First-principles data

According to r2SCAN+rVV10, the Pt(111)/W-terminated WC(0001) interface (remark: this method failed its lab check) has an interface separation energy of 5.93 J m⁻², a work of adhesion (capped at twice the metal surface energy) of 4.20 J m⁻² and a wetting angle of 0 °. According to r2SCAN+rVV10, trigonal ZrTe2(0001) grown on orthorhombic YAlO3(110) (remark: this method failed a lab check: work of separation) has a work of separation per unit area of 0.34 J m⁻².